crystal & space group & functional & Ranganathan–Ostoja-Starzewski anisotropy index \\
\hline
Sc3Zr3MnTe2 & P-62m & r²SCAN & 0.52 \\
Al3Ni2Ti & P4/mmm & r²SCAN & 0.98 \\
Ta2Te & C2/m & r²SCAN & 0.56 \\
SnNi5S & P4/mmm & r²SCAN & 0.14 \\